First-principles data

According to r2SCAN+rVV10, the band of the Si-O stretch of OH bonded to Si (one mode per cell) at the reacting site after the step O-H* + Hf(NEtMe)4 → O-Hf(NEtMe)3* + HNEtMe on Si(100)-(2×1) surface made up of H–Si–Si–OH dimers with all OH groups on one side of the row (1.2 nm² surface cell) (remark: the product may have lower forms) has a harmonic wavenumber of 856 cm-1 and a harmonic frequency of the deuterated isotopologue (D replacing H) of 857 cm-1.
At the DFT (PBEsol) level, the band of the bend of CH bonded to two C and Hf (mixed with the C-C stretch of CH bonded to two C and Hf; the 2nd highest in wavenumber of 5 such; 2 modes per cell) at the reacting site before the step O-H* + O-Hf(C5H5)(NMe2)2* → (O)2Hf(C5H5)(NMe2)* + HNMe2 (earlier: HfCp(NMe2)3 binds at O-H and loses NMe2 as HNMe2) on SiO2 (amorphous, surface OH: 4.1 nm⁻²) (1.5 nm² surface cell) (remark: such values missed their lab check in r2SCAN+rVV10; one small patch, and a learned potential made the glass) shows an intensity-weighted mean harmonic frequency of 1048 cm-1.